Relaxed structures from a DFT study of the reaction O-H* + O-AlMe2* → (O)2AlMe* + CH4 (later ligand exchange; following O-H* + AlMe3 → O-AlMe2* + CH4; the grafted Al is bonded to one O and one OH of the surface) on amorphous Ta2O5 with 4.7 OH per nm²

They can include metastable forms and reference structures, such as a clean host or a free molecule. Learned potentials proposed many of the starting structures, and made any amorphous part.

A slab (AlCH13O66Ta24), relaxed in r2SCAN+rVV10 with the first 49 atoms held:
105
Lattice="11.1278 0 0 -0.443 11.4116 0 0 0 27.5" pbc="T T F"
H 3.724 9.519 6
H 2.882 7.387 6.176
O 2.842 9.295 6.318
O 2.924 6.495 6.567
H 0.595 9.244 6.573
H 1.854 0.684 7.546
O 0.745 9.534 7.479
H 6.773 5.905 7.679
O 9.882 7.999 7.74
O 7.698 6.181 7.752
O 4.599 10.292 7.785
O 2.536 0.328 8.125
O 4.84 5.154 8.054
Ta 2.679 9.712 8.248
Ta 3.183 6.081 8.387
O 7.596 0.341 8.471
O 9.711 10.951 8.577
H 5.228 4.592 8.747
O 1.61 5.16 8.701
O 10.525 2.332 8.774
O 10.202 5.142 8.752
Ta 9.133 6.652 8.841
O 3.209 7.957 8.753
Ta 5.841 0.005 9.033
O 1.934 2.64 8.963
Ta 10.502 9.309 9.037
O 4.866 1.625 9.154
Ta 9.224 1.087 9.33
Ta 0.372 3.85 9.551
O 7.918 2.576 9.663
O 1.227 9.526 9.707
Ta 3.028 1.444 9.814
O 8.508 8.423 9.819
O 3.427 10.754 9.916
O -0.254 7.551 10.128
O 3.652 5.792 10.381
O 8.093 5.994 10.474
O 5.946 4.169 10.618
O 5.814 10.594 10.649
Ta 7.89 4.029 10.814
O 9.86 3.814 10.904
O 9.649 0.663 11.041
O 5.704 8.032 10.97
O 10.435 9.963 11.014
O 1.763 1.004 11.234
O 3.557 2.826 11.165
O 1.224 3.877 11.188
Ta 7.494 7.897 11.373
O 2.809 8.551 11.393
Ta 4.332 4.609 11.541
Ta 0.813 8.461 11.528
Ta 4.387 9.503 11.641
Ta 0.237 0.009 12.216
O 1.222 6.7 12.292
O -0.043 2.041 12.544
O 7.724 9.399 12.468
O 3.8 11.202 12.542
O 8.014 3.52 12.586
Ta 1.941 2.736 12.715
O 1.018 10.006 12.696
O 5.406 5.518 12.846
O 10.279 8.089 12.773
O 2.929 4.627 12.934
Ta 10.053 3.604 12.977
O 9.944 5.444 12.972
O 7.685 6.841 13.02
O 4.819 8.938 13.368
O 3.558 2.341 13.715
O 9.746 11.098 13.707
O 1.633 0.91 13.753
O 0.808 3.943 13.84
Ta 1.754 5.936 13.899
Ta 3.492 0.43 14.089
Ta 9.654 6.996 14.109
O 2.905 7.325 14.214
Ta 8.221 10.168 14.169
O 6.81 11.392 14.225
Ta 6.502 5.873 14.322
O 9.435 3.124 14.729
O 0.179 6.573 14.924
O 8.652 8.454 14.957
O 6.304 4.14 15.065
O 2.757 10.154 15.057
O 8.302 5.654 15.168
Ta 3.94 8.719 15.213
O 5.36 6.826 15.425
O 4.816 0.812 15.46
O 2.834 5.201 15.677
Ta 7.988 3.594 15.823
H 2.89 4.244 15.769
O 5.394 9.72 15.958
Ta 6.466 0.118 16.069
O 7.388 1.916 16.229
O 8.01 10.646 16.186
Al 4.055 6.169 16.621
O 3.424 7.798 16.758
H 8.213 9.963 16.832
O 8.481 4.147 17.565
H 8.797 5.038 17.741
H 5.004 4.085 17.765
O 6.375 0.148 17.974
C 4.811 5.12 18.064
H 5.759 5.532 18.422
H 6.848 0.719 18.582
H 4.142 5.079 18.928

A slab (AlCH13O66Ta24), relaxed in r2SCAN+rVV10 with the first 49 atoms held:
105
Lattice="11.1278 0 0 -0.443 11.4116 0 0 0 27.5" pbc="T T F"
H 3.724 9.519 6
H 2.882 7.387 6.176
O 2.842 9.295 6.318
O 2.924 6.495 6.567
H 0.595 9.244 6.573
H 1.854 0.684 7.546
O 0.745 9.534 7.479
H 6.773 5.905 7.679
O 9.882 7.999 7.74
O 7.698 6.181 7.752
O 4.599 10.292 7.785
O 2.536 0.328 8.125
O 4.84 5.154 8.054
Ta 2.679 9.712 8.248
Ta 3.183 6.081 8.387
O 7.596 0.341 8.471
O 9.711 10.951 8.577
H 5.228 4.592 8.747
O 1.61 5.16 8.701
O 10.525 2.332 8.774
O 10.202 5.142 8.752
Ta 9.133 6.652 8.841
O 3.209 7.957 8.753
Ta 5.841 0.005 9.033
O 1.934 2.64 8.963
Ta 10.502 9.309 9.037
O 4.866 1.625 9.154
Ta 9.224 1.087 9.33
Ta 0.372 3.85 9.551
O 7.918 2.576 9.663
O 1.227 9.526 9.707
Ta 3.028 1.444 9.814
O 8.508 8.423 9.819
O 3.427 10.754 9.916
O -0.254 7.551 10.128
O 3.652 5.792 10.381
O 8.093 5.994 10.474
O 5.946 4.169 10.618
O 5.814 10.594 10.649
Ta 7.89 4.029 10.814
O 9.86 3.814 10.904
O 9.649 0.663 11.041
O 5.704 8.032 10.97
O 10.435 9.963 11.014
O 1.763 1.004 11.234
O 3.557 2.826 11.165
O 1.224 3.877 11.188
Ta 7.494 7.897 11.373
O 2.809 8.551 11.393
Ta 4.329 4.606 11.541
Ta 0.815 8.462 11.528
Ta 4.387 9.505 11.639
Ta 0.238 0.008 12.216
O 1.224 6.706 12.299
O -0.044 2.041 12.548
O 7.733 9.395 12.464
O 3.802 11.205 12.541
O 8.014 3.519 12.586
Ta 1.939 2.741 12.72
O 1.016 10.005 12.699
O 10.278 8.09 12.774
O 2.928 4.635 12.935
O 5.41 5.501 12.852
Ta 10.05 3.604 12.978
O 9.942 5.444 12.978
O 7.685 6.84 13.025
O 4.819 8.935 13.361
O 3.56 2.351 13.714
O 9.739 11.102 13.701
O 1.64 0.912 13.754
O 0.805 3.945 13.843
Ta 1.763 5.947 13.908
Ta 3.501 0.44 14.088
Ta 9.657 6.999 14.111
O 2.907 7.332 14.233
Ta 8.22 10.163 14.171
O 6.785 11.354 14.21
Ta 6.505 5.868 14.321
O 9.421 3.119 14.733
O 0.179 6.579 14.927
O 8.653 8.456 14.965
O 6.317 4.141 15.086
O 2.775 10.17 15.064
O 8.309 5.652 15.174
Ta 3.971 8.742 15.218
O 5.369 6.831 15.417
O 4.834 0.837 15.45
O 2.836 5.21 15.69
Ta 8.006 3.618 15.849
H 2.879 4.254 15.8
O 5.416 9.738 15.934
Ta 6.491 0.175 16.068
O 8.034 10.7 16.173
O 7.38 1.936 16.281
Al 4.063 6.184 16.62
O 3.456 7.82 16.771
H 8.283 10.077 16.861
O 8.539 4.182 17.568
H 5.027 4.108 17.777
H 8.863 5.066 17.761
O 6.321 0.049 17.967
C 4.834 5.147 18.064
H 5.785 5.565 18.407
H 5.584 10.699 18.47
H 4.175 5.114 18.936

A slab (AlCH13O66Ta24), relaxed in r2SCAN+rVV10 with the first 49 atoms held:
105
Lattice="11.1278 0 0 -0.443 11.4116 0 0 0 27.5" pbc="T T F"
H 3.724 9.519 6
H 2.882 7.387 6.176
O 2.842 9.295 6.318
O 2.924 6.495 6.567
H 0.595 9.244 6.573
H 1.854 0.684 7.546
O 0.745 9.534 7.479
H 6.773 5.905 7.679
O 9.882 7.999 7.74
O 7.698 6.181 7.752
O 4.599 10.292 7.785
O 2.536 0.328 8.125
O 4.84 5.154 8.054
Ta 2.679 9.712 8.248
Ta 3.183 6.081 8.387
O 7.596 0.341 8.471
O 9.711 10.951 8.577
H 5.228 4.592 8.747
O 1.61 5.16 8.701
O 10.525 2.332 8.774
O 10.202 5.142 8.752
Ta 9.133 6.652 8.841
O 3.209 7.957 8.753
Ta 5.841 0.005 9.033
O 1.934 2.64 8.963
Ta 10.502 9.309 9.037
O 4.866 1.625 9.154
Ta 9.224 1.087 9.33
Ta 0.372 3.85 9.551
O 7.918 2.576 9.663
O 1.227 9.526 9.707
Ta 3.028 1.444 9.814
O 8.508 8.423 9.819
O 3.427 10.754 9.916
O -0.254 7.551 10.128
O 3.652 5.792 10.381
O 8.093 5.994 10.474
O 5.946 4.169 10.618
O 5.814 10.594 10.649
Ta 7.89 4.029 10.814
O 9.86 3.814 10.904
O 9.649 0.663 11.041
O 5.704 8.032 10.97
O 10.435 9.963 11.014
O 1.763 1.004 11.234
O 3.557 2.826 11.165
O 1.224 3.877 11.188
Ta 7.494 7.897 11.373
O 2.809 8.551 11.393
Ta 4.332 4.609 11.541
Ta 0.813 8.461 11.528
Ta 4.387 9.503 11.641
Ta 0.237 0.009 12.217
O 1.223 6.699 12.291
O -0.043 2.041 12.543
O 7.724 9.399 12.468
O 3.8 11.202 12.542
O 8.014 3.52 12.586
Ta 1.942 2.736 12.716
O 1.018 10.007 12.696
O 5.407 5.517 12.846
O 10.28 8.089 12.773
O 2.929 4.627 12.934
Ta 10.053 3.604 12.976
O 9.944 5.445 12.971
O 7.686 6.841 13.02
O 4.818 8.938 13.368
O 3.558 2.341 13.716
O 9.746 11.099 13.707
O 1.632 0.91 13.754
O 0.807 3.944 13.84
Ta 1.754 5.936 13.899
Ta 3.491 0.43 14.089
Ta 9.654 6.996 14.109
O 2.904 7.325 14.214
Ta 8.221 10.168 14.17
O 6.809 11.39 14.226
Ta 6.502 5.874 14.322
O 9.434 3.124 14.728
O 0.179 6.573 14.924
O 8.652 8.454 14.957
O 6.303 4.142 15.068
O 2.757 10.153 15.058
O 8.303 5.655 15.168
Ta 3.941 8.719 15.213
O 5.36 6.829 15.423
O 4.814 0.811 15.46
O 2.837 5.199 15.676
Ta 7.988 3.594 15.823
H 2.897 4.241 15.762
O 5.393 9.72 15.96
Ta 6.465 0.118 16.069
O 7.388 1.916 16.226
O 8.01 10.647 16.186
Al 4.057 6.168 16.619
O 3.423 7.796 16.758
H 8.215 9.967 16.833
O 8.484 4.144 17.565
H 8.811 5.03 17.743
H 4.963 4.077 17.788
O 6.376 0.15 17.974
C 4.821 5.127 18.063
H 5.797 5.511 18.373
H 6.85 0.717 18.584
H 4.183 5.139 18.95

A slab (AlCH13O66Ta24), relaxed in r2SCAN+rVV10 with the first 49 atoms held:
105
Lattice="11.1278 0 0 -0.443 11.4116 0 0 0 27.5" pbc="T T F"
H 3.724 9.519 6
H 2.882 7.387 6.176
O 2.842 9.295 6.318
O 2.924 6.495 6.567
H 0.595 9.244 6.573
H 1.854 0.684 7.546
O 0.745 9.534 7.479
H 6.773 5.905 7.679
O 9.882 7.999 7.74
O 7.698 6.181 7.752
O 4.599 10.292 7.785
O 2.536 0.328 8.125
O 4.84 5.154 8.054
Ta 2.679 9.712 8.248
Ta 3.183 6.081 8.387
O 7.596 0.341 8.471
O 9.711 10.951 8.577
H 5.228 4.592 8.747
O 1.61 5.16 8.701
O 10.525 2.332 8.774
O 10.202 5.142 8.752
Ta 9.133 6.652 8.841
O 3.209 7.957 8.753
Ta 5.841 0.005 9.033
O 1.934 2.64 8.963
Ta 10.502 9.309 9.037
O 4.866 1.625 9.154
Ta 9.224 1.087 9.33
Ta 0.372 3.85 9.551
O 7.918 2.576 9.663
O 1.227 9.526 9.707
Ta 3.028 1.444 9.814
O 8.508 8.423 9.819
O 3.427 10.754 9.916
O -0.254 7.551 10.128
O 3.652 5.792 10.381
O 8.093 5.994 10.474
O 5.946 4.169 10.618
O 5.814 10.594 10.649
Ta 7.89 4.029 10.814
O 9.86 3.814 10.904
O 9.649 0.663 11.041
O 5.704 8.032 10.97
O 10.435 9.963 11.014
O 1.763 1.004 11.234
O 3.557 2.826 11.165
O 1.224 3.877 11.188
Ta 7.494 7.897 11.373
O 2.809 8.551 11.393
Ta 4.323 4.609 11.55
Ta 0.813 8.414 11.553
Ta 4.377 9.516 11.608
Ta -0.203 11.4 12.211
O 1.211 6.761 12.414
O 7.705 9.413 12.458
O 3.752 11.205 12.507
O -0.046 2.03 12.557
O 8.003 3.507 12.586
Ta 1.946 2.718 12.716
O 10.196 8.103 12.726
O 0.997 9.982 12.722
O 5.372 5.508 12.887
Ta 10.034 3.589 12.975
O 2.92 4.597 12.957
O 9.94 5.43 13.006
O 7.687 6.832 13.007
O 4.85 9.026 13.343
O 3.569 2.281 13.679
O 9.712 11.102 13.694
O 1.619 0.877 13.767
O 0.779 3.927 13.826
Ta 1.735 5.815 14.043
Ta 3.462 0.375 14.075
Ta 9.648 7.021 14.091
O 3.023 7.233 14.155
Ta 8.201 10.161 14.15
O 6.733 11.342 14.228
Ta 6.48 5.951 14.324
O 9.393 3.161 14.75
O 0.144 6.659 14.93
O 8.637 8.487 14.969
O 2.863 10.077 15.023
Ta 3.963 8.547 15.11
O 8.322 5.68 15.169
O 6.271 4.294 15.277
O 5.609 7.203 15.284
O 4.826 0.778 15.453
O 2.368 5.299 15.777
Ta 8.019 3.778 15.868
Ta 6.53 0.343 16.046
O 5.449 9.698 16.071
O 8.012 10.763 16.164
O 7.356 2.045 16.251
H 6.105 9.089 16.429
O 3.408 7.788 16.769
H 8.386 10.284 16.907
Al 3.131 6.119 17.062
O 8.538 4.24 17.627
O 6.362 0.139 17.954
H 8.558 3.637 18.374
H 5.481 10.818 18.39
H 4.707 4.946 18.644
C 3.659 5.259 18.705
H 3.071 4.36 18.899
H 3.575 5.922 19.568
